compound  space group  case  theory  computed E_g [eV]  experimental value
monoclinic AsHf2Te2  C2/m  -  BEEF-vdW  0.00  -
monoclinic mercurous nitrite  P2_1/c  at p = 6 GPa  HSE06+D3(BJ)  2.44  -
orthorhombic BeHg3S2Se2  Fmm2  biaxial ε_∥ = +2%, (001) plane  r2SCAN+D3(BJ)  0.63  -
rhombohedral CoPdGe4 (cobalt palladium germanide)  R-3m  -3% (0001) biaxial strain, out-of-plane dimension fixed  PBEsol  0.00  -
Y2PdSn  Amm2  on the lattice of Y2PdGe  SCAN  0.00  -
CsRbGeBr4  I4mm  +1% biaxial strain in the (110) plane  evGW0@r2SCAN  2.46  -
trigonal Pt3S5Se  P3m1  -  HSE06+D3(BJ)  0.94  -
In7P2As3Sb2  R3m  -  PBEsol  0.00  -
ceria (CeO2)  -  ε_[110] = +2.4%, uniaxial  HSE06  3.45  unstrained CeO2 (Fm-3m): band gap 3.2 eV (approximate value)
tetragonal Mg4PdSn intermetallic  I422  -  r²SCAN  0.00  -
tetragonal AsLaPRh2  I4mm  -  r²SCAN  0.00  -
monoclinic ordered CdAs1.5P0.5  C2  -  B1WC  1.15  -